DFT results

Formula  Symmetry  Case  Method  Remark  Isotropic ⁶⁹Ga hyperfine coupling a [MHz]  Axial ⁶⁹Ga hyperfine coupling b (A∥ = a + 2b) [MHz]
wurtzite GaN  No. 186  arsenic–manganese complex (As$_\text{N}$–Mn$_\text{Ga}$), charge -1, spin 5/2, about C3v symmetry, nucleus: Ga with 4 N at 1.90 to 1.96 Å, 3.23 Å from the atom with the most spin, mean of 6 alike  r²SCAN on HSE06 geometries  the isotropic part lacks core polarization; in a test radical the isotropic part was over 25% off the all-electron value  15.4  0.66